Relaxed structures from a DFT study of a free-standing (010) film of 4 cation layers cut from polar orthorhombic (Pca21) HfO2; polar axis c, with 2 × (O replaced by 2 F) on each face per 26 Å² cell

They can include metastable forms, forms that only their symmetry keeps from distorting, and reference structures, such as a clean host or a free molecule. Many lattices were held, and may come from another functional. Learned potentials proposed many of the starting structures, and made any amorphous part.

A film (8 F, 8 Hf and 12 O atoms), relaxed in r2SCAN+rVV10:
28
Lattice="5.0381 0 0 0 5.2247 0 0 0 24.2" pbc="T T F"
F 4.362 3.246 6.975
F 1.842 4.585 6.976
F 4.406 0.675 7.715
F 1.887 1.934 7.714
Hf 1.22 0.123 8.58
Hf 3.739 2.486 8.58
O 0.002 3.876 9.545
O 2.521 3.958 9.545
O 2.483 1.23 9.954
O 5.002 1.381 9.953
Hf 1.266 2.756 10.919
Hf 3.785 5.079 10.919
O 3.069 3.35 11.928
O 0.55 4.485 11.928
O 3.12 0.766 12.589
O 0.601 1.844 12.589
Hf 1.373 0.104 13.58
Hf 3.892 2.507 13.579
O 0.354 3.596 14.582
O 2.873 4.24 14.583
O 0.026 0.997 14.94
O 2.545 1.614 14.94
Hf 3.592 0.082 16.115
Hf 1.074 2.531 16.115
F 2.559 3.621 17.037
F 0.04 4.216 17.036
F 2.078 0.925 17.225
F 4.597 1.688 17.224
